Simulation summary

[an independent-particle absorption spectrum (r2SCAN+rVV10, shifted to G0W0's gap)] NaNbTe2 [P63/mmc] (remark: on G0W0's gap): birefringence Δn at 1064 nm = 1.993, refractive index at a wavelength of 1064 nm = 4.62
[crystal optics for second-harmonic generation (r2SCAN+rVV10's bands, shifted to HSE06's gap)] BeCO3·H2O [P1], wavelength: 1064: birefringence Δn at 1064 nm = 0.153, min. phase-matched λ2ω = 169 nm